Computed values

V_O near an interface of ZrO2/SiO2/Si(001) (0.8 Å into the amorphous SiO2 from interface 3, the second interface of SiO2 with ZrO2, at a site bonded to 1 Si + 2 Zr) was studied in HSE06 (remark: one site in one model; this method missed its lab check), where its isotropic hyperfine coupling constant A_iso of the 91Zr nucleus with the most spin density, charge state +1 equals -176.4 MHz.